Cs₂CdSbH (P2₁/m, no. 11) | LDA (remark: doubtful) | hole mass (harmonic mean over directions): 2.376 m_e